tetragonal In₅P₄As (I4̄, tetragonal) by DFT-PBEsol → bulk modulus B 65 GPa
tetragonal AlIn₂P₃ (I4̄m2, tetragonal), on the lattice of In2AlAs3 by PET-OMat-S (machine-learned potential) → bulk modulus B 36 GPa
monoclinic BiK₂SbTe₄ (C2/m, monoclinic) by PET-MAD-S 1.6 (machine-learned potential) → bulk modulus B 25 GPa
tetragonal indium (In) (I4/mmm, tetragonal) by DFT-PBEsol (remark: doubtful) → bulk modulus B 45 GPa [observed: bulk modulus = 42 GPa]
BaCuRuAs2 (I-4m2) by SevenNet-l3i5 (machine-learned potential) → bulk modulus B 64 GPa
orthorhombic Co₇Rh (Fmmm, orthorhombic) by PET-OMat-S (machine-learned potential) → bulk modulus B 163 GPa
cubic WRb₂Cl₆ (Fm3̄m, cubic) by PET-OMAD-S (machine-learned potential) → bulk modulus B 13 GPa
MgZnO2 (P3m1) by DFT (LDA) → bulk modulus B 141 GPa